Calculated properties

Formula	Space group	Case	Functional	Remark	Result
ScZrN2(110)	P4/mmm	4.5-Å-thick slab	r2SCAN+SOC	-	density of electronic states g(E) within roughly 0.2 eV on either side of the Fermi level 0.352 states/eV per atom
EuMg2Sb2	P-3m1	La substituting for Eu, 1 in 6	HSE	doubtful: it includes the strain energy of another functional's geometry	substitution energy 0.27 eV
CoTe	P4/nmm	sheet, 1 layer	TASK	-	calculated energy band gap 0.00 eV
TaW3Se5Te3	P3m1	-	rev-vdW-DF2	-	density of electronic states g(E) within roughly 0.4 eV on either side of the Fermi level 0.265 states/eV per atom
NaPoSe2	I41/amd	-	PET-MAD-S 1.6 (machine-learned potential)	without LO-TO splitting	top zone-centre optical mode 167 1/cm
rocksalt YN	Fm-3m	Cd_Y defect, site fraction 1/16	r²SCAN	-	cell length a 4.890 Å; doped-site bond distance d_avg, averaged over the 6 nearest neighbours 2.532 Å; ΔV_atom/V_atom -0.383 %
La2Pd2Ge(101)	P4/mbm	10.6-Å-thick slab	GGA-PBEsol	-	workfunction 2.94 eV
CaPd4In2	I4/mcm	-	PET-OMat-S (machine-learned potential)	-	lowest Γ-point phonon frequency excluding acoustic modes (imaginary reported as negative) 46.09 1/cm